Si(100)-(2×1) with 0.5 ML NH₂ and 0.5 ML H (one of each on every dimer, NH₂ all on one side of the row), band of the scissor of NH2 bonded to Hf and Si (one mode per cell) at the reacting site after the step N-H* + HfCl4 → N-HfCl3* + HCl, simulation cell of 1.2 nm² by r2SCAN+rVV10 (remark: the product may have lower forms) → harmonic wavenumber 1537 cm⁻¹, harmonic frequency ω of the deuterated analog (D for H) 1130 cm⁻¹
TaLiO₃ (R3c, No. 161), structure type LiNbO₃, tensile axis ∥ [21̄1̄0], other σij = 0 by DFT-PBEsol (remark: the same calculation in r2SCAN missed its lab check) → ideal strength in tension (first peak of the true stress vs. strain curve) 12.1 GPa
isolated Au atom on free-standing monolayer h-BN with a four-atom hole (one N and its 3 neighbours) passivated by one H on each of its 6 rim atoms, TS for passing through the sheet by r2SCAN+rVV10 → out-of-plane distance from the center plane of the sheet 0.00 Å, net Bader charge of Au -0.10 e, Hirshfeld spin moment of Au 0.53 μB, N↑ − N↓ 1 μB, shortest Au–H interatomic distance 2.14 Å, shortest Au–N interatomic distance 2.54 Å
non-crystalline SiO₂ with 4.1 surface OH groups per square nanometer, tris(cyclopentadienyl)lanthanum adsorbed, supercell area of 1.45 nm² by rev-vdW-DF2//r2SCAN+rVV10 (remark: not checked against measurements; one patch of a glass that a learned potential made; the slab has a lower form) → molecular adsorption energy (negative if bound) -1.40 eV